Simulation summary

compound & symmetry & method & remark & E$_{form}$ [eV atom⁻¹] \\
\hline
LiRuPdIn & F$\bar{4}$3m & MS2 & doubtful: it includes the strain energy of another functional's geometry & -0.10 \\
YSc$_{2}$In$_{3}$Se$_{6}$ & C2/m & r²SCAN & - & -1.41 \\
LaTaO$_{4}$ (lanthanum orthotantalate) & I4$_{1}$/a & r²SCAN & - & -3.51 \\
Cs$_{2}$PbI$_{4}$ & C2/m & HSE06 & - & -1.36 \\
CsPdCl3 & C2/m & LDA & - & -1.27 \\
Nb$_{2}$MoRh & Fm$\bar{3}$m & r²SCAN & - & -0.23 \\
BaCaCdO$_{3}$ & Cmcm & r2SCAN+D3(BJ) & doubtful: it includes the strain energy of another functional's geometry & -2.28 \\
Pd$_{5}$Cd & P4/mmm & HSE06 & - & -0.20 \\